Computed values

| Formula | Space group | Method | Density of states within about 0.2 eV of the Fermi level [states/eV per atom] |
|---|---|---|---|
| In3AlP2N2 | Cmm2 | DFT-LDA | 0.093 |